We ran mBEEF on the (11-20) surface plane of TiS in P63/mmc (film thickness 4.8 Å) and found that its density of states within about 0.2 eV of the Fermi level is 0.822 states/eV per atom. We ran DFT (LDA) on Ta4W3Mo4 in C2/m and found that its density of states within about 0.4 eV of the Fermi level is 0.539 states/eV per atom.